When Li on Hf's site in monoclinic HfO2 (P21/c) (charge -1) is calculated with r²SCAN (remark: such values missed their lab check), the initial-state O 1s core-level shift ΔEB with respect to the perfect crystal for the atom at 2.6 Å from the defect centre is -0.77 eV, the oxygen 1s initial-state core-level shift (CLS) in binding energy with respect to the pristine crystal, for the one atom with the lower value among 2 inequivalent types 3.5 Å from the center of the defect is -0.21 eV, the O 1s BE(defective) − BE(pristine), initial state only, single atom, higher-valued of 2 kinds of site at 3.5 Å from the defect centre is -0.14 eV and the mean initial-state O 1s binding energy shift of 2 atoms at 3.6 Å from the defect centre, relative to the pristine crystal is -0.29 eV.
When C on O's site next to a vacancy of O in alpha-Al2O3 (R-3c) (charge 0) is calculated with r²SCAN (remark: such values missed their lab check), the initial-state O 1s core-level shift ΔEB with respect to the perfect crystal for the atom at 2.4 Å from the defect centre is -0.77 eV, the oxygen 1s initial-state core-level shift (CLS) in binding energy with respect to the pristine crystal, for the one atom with the lower value among 2 inequivalent types 2.5 Å from the center of the defect is -0.51 eV, the O 1s BE(defective) − BE(pristine), initial state only, single atom, higher-valued of 2 kinds of site at 2.5 Å from the defect centre is -0.19 eV, the initial-state O 1s core-level shift ΔEB with respect to the perfect crystal for the atom at 2.7 Å from the defect centre is -0.14 eV, the initial-state O 1s core-level shift ΔEB with respect to the perfect crystal for the atom at 2.9 Å from the defect centre is 0.49 eV and the initial-state O 1s core-level shift ΔEB with respect to the perfect crystal for the atom at 3.0 Å from the defect centre is 0.21 eV.
We ran r²SCAN on a missing O atom in low quartz (SiO2) (charge +2) (remark: such values missed their lab check) and found that its initial-state O 1s core-level shift ΔEB with respect to the perfect crystal for the atom at 4.1 Å from the defect centre is 1.69 eV and its initial-state O 1s core-level shift ΔEB with respect to the perfect crystal for the atom at 4.4 Å from the defect centre is 2.64 eV.
When a C dopant on an O site neighboring a Mg dopant on a Hf site in HfZrO4 (Pc) (polar orthorhombic phase, Hf and Zr in alternate (001) planes, charge +2, on the O site with 2 Hf at 2.04 to 2.13 Å and 1 Zr at 2.17 Å) is calculated with r²SCAN (remark: such values missed their lab check), the O 1s BE shift vs. the defect-free crystal in the initial-state approximation (single atom 3.2 Å from the defect centre, 3rd highest in value of 4 environments at this distance) is -0.04 eV, the initial-state O 1s core-level binding energy shift relative to the pristine crystal for an atom 3.2 Å from the defect center (2nd highest value among 4 inequivalent site types at that distance) is 0.23 eV, the initial-state O 1s core-level binding-energy shift relative to the perfect crystal (single atom 3.2 Å from the defect center, highest value among 4 inequivalent sites at that distance) is 0.41 eV, the initial-state O 1s core-level shift ΔEB with respect to the perfect crystal for the atom at 3.4 Å from the defect centre is 0.41 eV, the initial-state O 1s core-level shift ΔEB with respect to the perfect crystal for the atom at 3.5 Å from the defect centre is 0.30 eV and the initial-state O 1s core-level shift ΔEB with respect to the perfect crystal for the atom at 3.6 Å from the defect centre is 0.57 eV.
When a C dopant on an O site neighboring a Ge dopant on a Zr site in monoclinic ZrO2 (charge -2, on the O site with 4 Zr at 2.15 to 2.27 Å) is calculated with r²SCAN (remark: such values missed their lab check), the initial-state O 1s core-level shift ΔEB with respect to the perfect crystal for the atom at 2.2 Å from the defect centre is 0.05 eV, the initial-state O 1s core-level shift ΔEB with respect to the perfect crystal for the atom at 2.4 Å from the defect centre is 0.05 eV, the oxygen 1s initial-state core-level shift (CLS) in binding energy with respect to the pristine crystal, for the one atom with the lower value among 2 inequivalent types 2.6 Å from the center of the defect is -0.98 eV, the O 1s BE(defective) − BE(pristine), initial state only, single atom, higher-valued of 2 kinds of site at 2.6 Å from the defect centre is -0.75 eV, the initial-state O 1s core-level shift ΔEB with respect to the perfect crystal for the atom at 2.8 Å from the defect centre is 0.10 eV and the oxygen 1s initial-state core-level shift (CLS) in binding energy with respect to the pristine crystal, for the one atom with the lower value among 2 inequivalent types 3.1 Å from the center of the defect is -0.86 eV.